According to HSE06 hybrid DFT, Sc<sub>2</sub>PdSb<sub>3</sub> [P-4m2] (-1.5% equibiaxial strain in (001)) has an electronic density of states near the Fermi level (within about 0.2 eV) of 0.422 states/eV per atom.

At the GGA-PBEsol level, InGaAsSb [P4/mmm] shows an electronic density of states near the Fermi level (within about 0.2 eV) of 0.550 states/eV per atom and an avg. Fermi velocity v<sub>F</sub> of 8.312 10⁵ m/s.

According to DFT-LDA, TaW<sub>7</sub> [P4/mmm] (+2% equibiaxial strain in (100)) has an electronic density of states near the Fermi level (within about 0.2 eV) of 0.389 states/eV per atom, an energy difference ΔE with respect to the unstrained lattice of 20.14 meV/atom and an average in-plane stress (tensile positive) of 9.988 GPa.

At the GGA-PBEsol level, K<sub>2</sub>TaBr<sub>6</sub> [Fm-3m] shows an electronic density of states near the Fermi level (within about 0.2 eV) of 0.855 states/eV per atom, a VRH shear modulus G of 7.42 GPa, a VRH Young's modulus of 19.13 GPa, an elastic constant C<sub>11</sub> of 21.69 GPa, an elastic constant C<sub>12</sub> of 11.76 GPa and an elastic constant C<sub>44</sub> of 9.73 GPa.

According to WC, Si4GeSn3 [P3m1] (-0.8% biaxial strain in the (0001) plane) has an electronic density of states near the Fermi level (within about 0.2 eV) of 0.026 states/eV per atom.

At the GGA-PBEsol level, Be<sub>2</sub>Hf [P6/mmm] (+2.25% uniaxial deformation along [11-20]) shows an electronic density of states near the Fermi level (within about 0.2 eV) of 0.554 states/eV per atom, an avg. Fermi velocity v<sub>F</sub> of 4.746 10⁵ m/s, an energy difference ΔE with respect to the unstrained lattice of 4.515 meV/atom and a σ<sub>uniaxial</sub> (tensile > 0) of 4.995 GPa.

According to GGA-PBEsol, Au<sub>4</sub>Ag<sub>2</sub>In<sub>3</sub> [C2/m] has an electronic density of states near the Fermi level (within about 0.2 eV) of 0.293 states/eV per atom, a VRH shear modulus G of 20.25 GPa, a VRH Young's modulus of 56.72 GPa, a VRH Poisson's ratio of 0.401, a longitudinal sound speed in the polycrystalline material of 3.052 km/s and a transverse sound velocity v<sub>t</sub> of the polycrystalline aggregate of 1.242 km/s.

At the vdW-DF-cx level, CrS [P6<sub>3</sub>/mmc] (using the CrSe cell parameters) shows an electronic density of states near the Fermi level (within about 0.2 eV) of 0.474 states/eV per atom, a near-E<sub>F</sub> spin polarization of 77.10 % and a largest on-site spin moment of 3.977 μB. In the lab, unstrained CrS (monoclinic, C2/c) shows an ordered moment of 3.4 μB (for Cr, neutron diffraction).

At the vdW-DF-C09 level, MoPt3Cu2 [P4/mmm] (-0.5% biaxial strain in the (001) plane) shows an electronic density of states near the Fermi level (within about 0.2 eV) of 0.592 states/eV per atom.

At the r²SCAN+D3(BJ) level, SbS<sub>2</sub>H [R3m] shows an electronic density of states near the Fermi level (within about 0.2 eV) of 0.624 states/eV per atom and an avg. Fermi velocity v<sub>F</sub> of 4.368 10⁵ m/s.

According to DFT-LDA, Pt<sub>7</sub>Cu [Fm-3m] (+2% equibiaxial strain in (001)) has an electronic density of states near the Fermi level (within about 0.2 eV) of 1.277 states/eV per atom.

At the LDA (VWN) level, Cu<sub>2</sub>SnSTe<sub>2</sub> [P3m1] (remark: doubtful) shows an electronic density of states near the Fermi level (within about 0.2 eV) of 0.609 states/eV per atom.

At the GGA-PBEsol level, Si5CSn4 [R3m] shows an electronic density of states near the Fermi level (within about 0.2 eV) of 0.098 states/eV per atom.

According to optB86b-vdW, 6R-TaSe<sub>2</sub> has an electronic density of states near the Fermi level (within about 0.2 eV) of 0.636 states/eV per atom.

At the r²SCAN-L level, NbRh<sub>2</sub>Zn [I4/mmm] (sheared by +3.6% between the [001] and [110] axes) shows an electronic density of states near the Fermi level (within about 0.2 eV) of 0.396 states/eV per atom, an avg. Fermi velocity v<sub>F</sub> of 5.366 10⁵ m/s, an energy difference ΔE with respect to the unstrained lattice of 6.071 meV/atom and a stress in shear of 3.628 GPa.

According to GGA-PBEsol, RhPd<sub>8</sub> [I4/mmm] (+0.75% equibiaxial strain in (001)) has an electronic density of states near the Fermi level (within about 0.2 eV) of 2.162 states/eV per atom, an energy difference ΔE with respect to the unstrained lattice of 0.793 meV/atom and an average in-plane stress (tensile positive) of 1.289 GPa.

At the GGA-PBEsol level, CaAgZnSi2 [I-4m2] shows an electronic density of states near the Fermi level (within about 0.2 eV) of 0.203 states/eV per atom, a VRH shear modulus G of 49.25 GPa, a VRH Young's modulus of 123.7 GPa, an elastic constant C<sub>11</sub> of 147.9 GPa, an elastic constant C<sub>12</sub> of 37.01 GPa and an elastic constant C<sub>13</sub> of 55.96 GPa.

At the BEEF-vdW level, Y<sub>2</sub>C electride [R-3m] shows an electronic density of states near the Fermi level (within about 0.2 eV) of 0.901 states/eV per atom and an avg. Fermi velocity v<sub>F</sub> of 2.107 10⁵ m/s.

At the DFT-LDA level, Cr3Co [Pm-3n] (+0.8% uniaxial strain along [001]) shows an electronic density of states near the Fermi level (within about 0.2 eV) of 1.649 states/eV per atom, a near-E<sub>F</sub> spin polarization of -3.44 % and a largest on-site spin moment of 0.350 μB.

According to GGA-PBEsol, Mn<sub>3</sub>Pt<sub>7</sub> [C2/m] (-3% uniaxial deformation along [010]) has an electronic density of states near the Fermi level (within about 0.2 eV) of 0.851 states/eV per atom, a near-E<sub>F</sub> spin polarization of 35.91 %, a largest on-site spin moment of 3.702 μB, an energy difference ΔE with respect to the unstrained lattice of 6.592 meV/atom and a σ<sub>uniaxial</sub> (tensile > 0) of -4.740 GPa.

At the HSE06 hybrid DFT level, delta-WN [P-6m2] (+4.5% shear strain between [0001] and [1-100]) shows an electronic density of states near the Fermi level (within about 0.2 eV) of 0.442 states/eV per atom, an avg. Fermi velocity v<sub>F</sub> of 7.911 10⁵ m/s, an energy difference ΔE with respect to the unstrained lattice of 8.911 meV/atom and a stress in shear of 5.970 GPa.

At the DFT-LDA level, HgRhF<sub>6</sub> [R-3] shows an electronic density of states near the Fermi level (within about 0.2 eV) of 0.821 states/eV per atom.

According to r2SCAN meta-GGA, Ca2Au2AsSb [P3m1] has an electronic density of states near the Fermi level (within about 0.2 eV) of 0.045 states/eV per atom.

At the r2SCAN meta-GGA level, RhCo<sub>2</sub>Pt<sub>2</sub>Al<sub>5</sub> [P4/mmm] shows an electronic density of states near the Fermi level (within about 0.2 eV) of 0.370 states/eV per atom, a near-E<sub>F</sub> spin polarization of 9.18 % and a largest on-site spin moment of 0.845 μB.